{"compound": "ZrSn15O32", "space_group": "Fmmm", "method": "B3LYP", "magnetic moment [μB/atom]": 0.00}
{"compound": "Al4NSb3", "space_group": "P-43m, cubic", "method": "DFT (r2SCAN)", "magnetic moment [μB/atom]": 0.00}
{"compound": "AlCdCuTe3", "space_group": "C2221, orthorhombic", "method": "hybrid DFT (HSE06)", "magnetic moment [μB/atom]": 0.00}
{"compound": "Al8Ge", "space_group": "I4/mmm, tetragonal", "method": "revTPSS", "magnetic moment [μB/atom]": 0.00}
{"compound": "Ga8HgO48Se16Sr3", "space_group": "P1, triclinic", "method": "HSEsol", "magnetic moment [μB/atom]": 0.00}
{"compound": "BaGaO7YZn3", "space_group": "P63mc, hexagonal", "method": "DFT (r2SCAN)", "magnetic moment [μB/atom]": 0.00}
{"compound": "Lu8PdGe3O20", "space_group": "P1", "method": "DFT (r2SCAN)", "magnetic moment [μB/atom]": 0.00}
{"compound": "AgCuIn2Sn2S8", "space_group": "Imm2", "method": "DFT (r2SCAN)", "magnetic moment [μB/atom]": 0.00}
{"compound": "Mo5O8Sn", "space_group": "P21/c, monoclinic", "method": "r2SCAN+U", "remark": "the magnetic order is undecided", "magnetic moment [μB/atom]": 0.00}
{"compound": "ordered In0.25Ga0.75As", "space_group": "P-43m, cubic", "method": "HSEsol", "magnetic moment [μB/atom]": 0.00}
{"compound": "O32Sn4Sr23V", "space_group": "Cmmm, orthorhombic", "method": "r2SCANh", "remark": "the magnetic order is undecided", "magnetic moment [μB/atom]": 0.05}
{"compound": "CaMg12O36Zn23", "space_group": "Cm, monoclinic", "method": "r2SCANh", "magnetic moment [μB/atom]": 0.00}